DFT (r2SCAN) predicts that PdCuSn (P4/nmm) has a volume of 16.7 Å³/atom.
hybrid DFT (HSE06) gives TiSn3S7Se (R3m) a lattice constant a of 7.438 Å, a lattice constant c of 17.40 Å, a density of 4.226 g/cm³, a mean distance to the nearest neighbour of 2.509 Å, a shortest distance from Sn to its first shell of neighbours of 2.562 Å and a longest distance from Sn to its first shell of neighbours of 2.669 Å.